Calculated properties

crystal & system & functional & remark & result \\
\hline
clean ruthenium (0001) surface & reaction Hf(MeCp)2Me2 → Hf(MeCp)Me2* + MeCp* (Hf(MeCp)2Me2 = dimethylbis(methylcyclopentadienyl)hafnium) at a full inhibitor layer of butanethiol (bound by BuSH → C4H9S* + ½ H2; 5.7 per nm²), 1.57 nm² cell & rev-vdW-DF2//r²SCAN+rVV10 & not checked against measurements; a surface atom is drawn up, over an unknown barrier; the top may be a constrained point on the way into the layer & transition-state level, with the zero of energy at the separated reactants 6.87 eV; transition-state destabilization by the inhibitor (positive if raised), inhibited minus uninhibited surface at their respective best sites 9.22 eV \\
clean tungsten (110) surface & reaction MoCl5 → MoCl4* + Cl* at a full inhibitor layer of pinacolborane (bound by HBpin → BC6H12O2* + ½ H2; 2.7 per nm²), less one molecule per cell,, 1.48 nm² cell & r²SCAN+rVV10 & not checked against measurements; from a constrained structure, not a true saddle & transition-state level, with the zero of energy at the separated reactants -6.11 eV; activation barrier relative to the adsorbed state 0.55 eV; transition-state destabilization by the inhibitor (positive if raised), inhibited minus uninhibited surface at their respective best sites 0.65 eV \\
disordered RuO2 layer on Ru(0001), with 3.8 OH per nm² (a model of ruthenium's native oxide) & reaction O-H* + Mo(NtBu)2(NMe2)2 → O-Mo(NtBu)2(NMe2)* + HNMe2 (Mo(NtBu)2(NMe2)2 = bis(tert-butylimido)bis(dimethylamido)molybdenum), 1.57 nm² cell & rev-vdW-DF2//r²SCAN+rVV10 & r2SCAN+rVV10 missed its lab check on barriers; a lower path may exist; its electronic state is in doubt; one patch of a glass that a learned potential made & transition-state level, with the zero of energy at the separated reactants -2.01 eV \\
amorphous HfO2 with 6.7 OH per nm² & reaction O-H* + HfCp(NMe2)3 → O-Hf(C5H5)(NMe2)2* + HNMe2 (HfCp(NMe2)3 = (cyclopentadienyl)tris(dimethylamido)hafnium) at a full inhibitor layer of octylphosphonic acid (bound by OctPO3H2 + OH* → PC8H17O3* + H* + H2O; 5.0 per nm²), less one molecule per cell,, 1.19 nm² cell & r²SCAN+rVV10 & not checked against measurements; from a constrained structure, not a true saddle; one patch of a glass that a learned potential made; the reference layer relaxed to a lower form & transition-state level, with the zero of energy at the separated reactants 6.72 eV; activation barrier relative to the adsorbed state 7.50 eV; transition-state destabilization by the inhibitor (positive if raised), inhibited minus uninhibited surface at their respective best sites 8.45 eV \\
Mo native oxide, modeled as a-MoO$_{3}$ with 4.1 OH/nm² & reaction O-H* + MoO2Cl2 → O-MoO2Cl* + HCl at a full inhibitor layer of bis(dimethylamino)dimethylsilane (bound by SiMe2(NMe2)2 + H* → SiC4H12N* + C2H7N; 2.0 per nm²), less one molecule per cell,, 1.46 nm² cell & optB88-vdW//r²SCAN+rVV10 & not checked against measurements; one patch of a glass that a learned potential made & transition-state level, with the zero of energy at the separated reactants -0.36 eV; activation barrier relative to the adsorbed state 0.49 eV; transition-state destabilization by the inhibitor (positive if raised), inhibited minus uninhibited surface at their respective best sites -0.36 eV; adsorbed-product state energy with respect to the isolated reactants -0.78 eV; reaction energy from the separated reactants to the separated products -0.46 eV \\
clean copper (111) surface & reaction Cu(hfac)2 → Cu(hfac)* + hfac* (Cu(hfac)2 = bis(hexafluoroacetylacetonato)copper) at a full inhibitor layer of aniline (bound by aniline → C6H6N* + ½ H2; 5.4 per nm²), 1.48 nm² cell & r²SCAN+rVV10 & not checked against measurements; a lower path may exist; an inhibitor lifts off the surface, over an unknown barrier; from a constrained structure, not a true saddle; includes a rearrangement of the surface; the inhibitors move aside, over an unknown barrier & transition-state level, with the zero of energy at the separated reactants 5.48 eV; transition-state destabilization by the inhibitor (positive if raised), inhibited minus uninhibited surface at their respective best sites 7.34 eV \\
amorphous SiO$_{2}$ film surface with an areal OH density of 4.1/nm² & reaction O-H* + HfCl4 → O-HfCl3* + HCl at a full inhibitor layer of (dimethylamino)dimethyl(3,3,3-trifluoropropyl)silane (bound by SiMe2(C2H4CF3)(NMe2) + H* → SiC5H10F3* + C2H7N; 2.1 per nm²), less one molecule per cell,, 1.45 nm² cell & r²SCAN+rVV10 & not checked against measurements; one patch of a glass that a learned potential made; the slab has a lower form & transition-state level, with the zero of energy at the separated reactants -0.30 eV; activation barrier relative to the adsorbed state 0.62 eV; transition-state destabilization by the inhibitor (positive if raised), inhibited minus uninhibited surface at their respective best sites 0.43 eV; adsorbed-product state energy with respect to the isolated reactants -0.63 eV; reaction energy from the separated reactants to the separated products -0.21 eV \\
bare C54-TiSi2(001) & reaction C2H3O2* + H2O → AcOH + OH* at a full inhibitor layer of acetic acid (bound by AcOH → C2H3O2* + H*; 3.2 per nm²), 1.57 nm² cell & RPBE//r²SCAN+rVV10 & r2SCAN+rVV10 missed its lab check on layers' densities and losses; the slab has a lower form & transition-state level, with the zero of energy at the separated reactants 0.36 eV; adsorbed-product state energy with respect to the isolated reactants 0.18 eV; reaction energy from the separated reactants to the separated products 0.61 eV; byproduct desorption energy, E$_{des}$ 0.43 eV \\